When lanthanum lutetium oxide [P3m1] is calculated with MACE-MPA-0+D3(BJ) (machine-learned potential), the atomic volume is 14.3 Å^3/atom. When the point defect P_Sn in NaCl-type tin monoselenide (1-in-16 replacement) is calculated with r2SCAN (remark: doubtful), the energy of substitution is 1.84 eV. We ran r2SCAN+D3(BJ) on a 2D slab of In2GaTeSe2 [Cm] (2L) (remark: doubtful) and found that its electron affinity χ is 3.94 eV. We ran r2SCAN-L on the point defect Ta_Nb in NiNbP2 [P63/mmc] (1-in-8 replacement) and found that its energy of substitution is 0.26 eV. We ran PBEsol on SrAu2ZnGa [I-4m2] and found that its average DOS within approximately ±0.4 eV of the Fermi level is 0.460 states/eV per atom. We ran HSE06 on ullmannite-type IrBiS and found that its calculated largest Eg near the Fermi energy is 1.470 eV and its calculated HOMO-LUMO gap is 1.470 eV. When ZnAlAsS [R3m] is calculated with HSE06, the calculated energy band gap is 2.21 eV. When Sr4BiP2 [I-42d] is calculated with SCAN (remark: doubtful: it includes the strain energy of another functional's geometry), the formation energy from the elements is -1.10 eV atom⁻¹. When the (100) surface of KAgInCl6 [C2] (3.5 Å film) is calculated with r2SCAN, the surface energy per unit area is 0.16 J/m². When the point defect Ba_La in rhombohedral perovskite lanthanum chromite (1-in-8 replacement) is calculated with PBEsol, the energy of substitution is 1.99 eV. When TaVCuPtPd12 [Immm] is calculated with BEEF-vdW, the average DOS within approximately ±0.4 eV of the Fermi level is 0.885 states/eV per atom. When the point defect Ru_Ir in ordered CaIrGa0.5Al0.5 [C2/c] (1-in-8 replacement) is calculated with optB88-vdW (remark: doubtful: it includes the strain energy of another functional's geometry), the energy of substitution is 1.11 eV. When the point defect Zn_In (9-fold site) in Y3PtIn5 [P31m] (1-in-15 replacement) is calculated with HSE06, the energy of substitution is 0.15 eV. We ran PBEsol on the point defect Ga_Se^{0} (next to 3 Mn) in Mn3GaVSe8 [R3m] (pure-element reservoirs, 26-atom supercell) (remark: doubtful) and found that its defect formation energy is 1.75 eV. We ran r2SCAN on the point defect Se_As (next to 3 Ag) in Sr2AgCuAs2 [P-6m2] (1-in-24 replacement) and found that its unit-cell edge length a is 4.416 angstrom, its c-axis lattice parameter is 8.441 angstrom, its mean distance between the dopant and its 3 nearest neighbours is 2.636 angstrom and its relative variation of the volume per atom is 0.199 %. We ran HSE06+D3 on ZrSn3S7Se [Pm] and found that its average layer spacing d_avg is 6.128 angstrom. We ran HSE06 on Tl2HgGeTe4 [I-42m] (remark: doubtful: it includes the strain energy of another functional's geometry) and found that its formation energy from the elements is -0.26 eV atom⁻¹. We ran PBEsol on a neutral Bi interstitial in FeBi2F8 [C2/m] (33-atom cell) and found that its calculated largest Eg near the Fermi energy is 0.466 eV and its calculated HOMO-LUMO gap is 0.000 eV. We ran HSE06 on a sheet of Ge4SSe3 [Cmc21] (1 layer) (remark: doubtful: it includes the strain energy of another functional's geometry) and found that its formation energy from the elements is -0.16 eV atom⁻¹. We ran mBEEF on a (110) slab of GaAl2P3 [C2221] (5.2 Å thick film) and found that its valence band maximum below the vacuum level is 6.22 eV. When a (110) slab of Rh5Cu [P4/mmm] (3.8 Å thick film) is calculated with r2SCAN, the average DOS within approximately ±0.2 eV of the Fermi level is 2.121 states/eV per atom. We ran r2SCAN+D3(BJ) on AuAlClBr3 [P1] and found that its calculated min. direct gap is 3.533 eV. When the point defect S_F (site 2 of 3) in K2CrOF5 [Cmcm] (x_S = 5%) is calculated with LDA, the total magnetic moment per cell is 5 μ_B and the highest spin moment of any atom is 2.570 μ_B. We ran HSE12s on a (010) slab of double perovskite lanthanum zinc titanate (8.4 Å thick film) (remark: doubtful: it includes the strain energy of another functional's geometry) and found that its surface energy per unit area is 1.13 J/m².